## hydroxylated monoclinic ZrO2(001) surface (7.5 bridging OH/nm²), C atom (in C5H7O2; bonded to O and 2 C; one of 2 alike) of reacted acetylacetone (enol) (split into C5H7O2 (on Zr) and H (on O)), coverage 0.93 per nm²
r2SCAN ΔSCF on r2SCAN+rVV10 geometries results
remark: its lab check passed, but had no case like this; other products may be lower
C 1s core ionization energy (relative to the vacuum level of the surface with no adsorbate, calibrated using one experimental peak): 291.75 eV

## SiC (space group P63mc), N on Si's site at the Si core of the basal 90° Shockley partial, 4H polytype, Burgers vector 1/3⟨1-100⟩, line along ⟨11-20⟩, glide plane (0001), core structure: glide set, with the single-period reconstruction, one defect per 12.3 Å of line
r²SCAN results
shortest bond length of N at the dislocation core in the 0 charge state: 1.55 angstrom
Löwdin charge on N at the dislocation core in charge state 0: -0.41 e
Hirshfeld-projected atomic moment of nitrogen at the dislocation core for defect charge 0: 0.10 Bohr magnetons
separation between the most favourable binding site and the centre of the dislocation core in charge state 0: 3.6 angstrom
excess Voronoi volume of its most stable site in the clean dislocation core, for charge state 0: -2.8 %

## amorphous In-Ga-Zn oxide (In:Ga:Zn = 2:1:1), In atom (bonded to 5 O; 3.96 Å from the defect) at an O vacancy holding one H (charge -1; as H on metal; the missing O was bonded to 1 In, 1 Ga and 1 Zn; nearest metals Ga at 1.5 Å, In at 1.9 Å, Zn at 2.4 Å, Ga at 3.4 Å and Ga at 3.6 Å)
r²SCAN results
remark: such values missed their lab check, which had only other elements; a learned potential made the glass; it may ionize in a larger cell; metals trap two of the electrons, and in HSE06 such forms are almost never as stable as charge +1
C_Q (e²qQ/h) of ¹¹⁵In: 122 MHz
EFG asymmetry parameter η: 0.63

## Ga-doped cubic ZnS (F-43m) with 6.25% of the Zn sites substituted (1.6×10²¹ cm⁻³), periodic array of neutral dopants, at the undoped r2SCAN lattice, site symmetry -43m
r²SCAN results
remark: not checked against measurements
⟨dNN⟩ around Ga: 2.457 angstrom
magnitude of the Ga off-centring from the lattice site: 0.00 angstrom
spin magnetic moment per dopant atom: 0.93 Bohr magnetons
average bond length of the replaced host atom before doping: 2.334 angstrom

## gaseous AuC5F6HN2, the monomer of Au3(C5HF6N2)3 (C5HF6N2 has SMILES FC(F)(F)c1cc(C(F)(F)F)[n-]n1), from the crystal with space group P-1, 2 formula units per primitive cell
rev-vdW-DF2 results
total dipole moment: 4.44 D

## m-HfO2(-111) carrying 2.3 terminal OH/nm², 2.3 bridging OH/nm² and 2.3 H2O/nm², reaction O-H* + SiH2(NEt2)2 → O-SiH2(NEt2)* + HNEt2 (first ligand exchange), 1.31 nm² cell
transition-state theory on HSE06-D3(BJ)//r2SCAN+rVV10 results
remark: r2SCAN+rVV10 missed its lab check on barriers; a lower path may exist; other bonds change too
log10 k_ads→TS (k in s⁻¹) at 100 °C: -1.9
log10 k_ads→TS (k in s⁻¹) at 200 °C: 1.2
log10 k_ads→TS (k in s⁻¹) at 300 °C: 3.1
log10 k_ads→TS (k in s⁻¹) at 400 °C: 4.5

## Ga-Zn-O in the amorphous phase (Ga:Zn at. ratio 1:5), Zn atom (bonded to 4 O at 1.89 to 2.11 Å) (the 2nd highest in coupling of 3 such), defect-free, quenched sample 3
r²SCAN results
remark: such values missed their lab check; a learned potential made the glass
⁶⁷Zn quadrupole coupling C_Q (eQV_zz/h): -21.1 MHz
EFG asymmetry parameter η: 0.70

## vacuum-separated Hf0.5Zr0.5O2 (010) slab containing 6 cation planes and constructed from the non-centrosymmetric orthorhombic structure (space group Pca2_1), polar axis c, Hf and Zr in alternate planes, 2×1 cell, bare, doped with 2 N for O and 1 O vacancy per 53 Å² cell, dopants in the second cation layer
r2SCAN+rVV10 results
remark: not checked against measurements
mean change on doping in the bond vectors of cation layer 1, counted from the face near the dopants: 0.28 angstrom
mean change on doping in the bond vectors of cation layer 2, counted from the face near the dopants: 0.75 angstrom
mean change on doping in the bond vectors of cation layer 3, counted from the face near the dopants: 0.71 angstrom
mean change on doping in the bond vectors of cation layer 4, counted from the face near the dopants: 0.11 angstrom
mean change on doping in the bond vectors of cation layer 5, counted from the face near the dopants: 0.04 angstrom
mean change on doping in the bond vectors of cation layer 6, counted from the face near the dopants: 0.02 angstrom